Formula & Symmetry & System & Functional & Surface energy [J/m2] \\
\hline
TiCo7 & Fm-3m, No. 225 & (100) slab & r2SCAN meta-GGA & 2.44 \\